DFT results

ordered AlAs0.5Sb0.5 (Ima2) by SevenNet-0 (machine-learned potential) => average volume per atom 26.6 Å^3/atom
HfNbN2 (P-6) by PBE => average volume per atom 12.1 Å^3/atom
AgCuCl2 (P3m1) by PET-OMAD-S (machine-learned potential) => lowest ω_opt(Γ) (< 0 if imaginary) 26.44 cm^-1
VZrSSe3 (P3m1) by LDA => net magnetic moment μ 0.15 Bohr magnetons per atom
L10 FeNi (P4/mmm) by SevenNet-l3i5 (machine-learned potential) (remark: without LO-TO splitting) => top zone-centre optical mode 236 cm^-1
niobium nitride (NbN) (I41md), (001) in-plane biaxial strain of -2.25%, no out-of-plane cell relaxation by PBE => strain energy per atom 31.04 meV per atom, mean in-plane stress (negative in compression) -20.88 GPa
Ga2AlAs3 (Imm2), (001) biaxial strain, ε = -1% by PBEsol => cell length a 3.973 angstrom, length of lattice vector b 11.91 angstrom, c 5.714 angstrom, calculated density 4.806 g/cc, average nearest-neighbor distance ⟨d_NN⟩ 2.444 angstrom, distance from aluminum to the closest atom in its first coordination shell 2.447 angstrom
BaSr2Ru3O9 (P4/mmm), -1% uniaxial strain along [100] by PBE => c 12.00 angstrom, calculated density 6.623 g/cc, average nearest-neighbor distance ⟨d_NN⟩ 2.147 angstrom, distance from barium to the closest atom in its first coordination shell 2.817 angstrom, longest Ba–neighbour distance in the first coordination sphere 2.901 angstrom
Sr2GeReO6 (P-3m1) by BLYP (remark: not the ground state) => net magnetic moment μ 0.27 Bohr magnetons per atom
Cs2ZrF4I2 (P4/mmm) by vdW-DF-C09 => electronic density of states at the Fermi level N(E_F) 0.502 states/eV per atom
MoCo (R-3m) by WC => net magnetic moment μ 0.00 Bohr magnetons per atom
phosphorus pentasulfide (P2S5) (Fdd2) by HSE06 => calculated electronic band gap 2.51 eV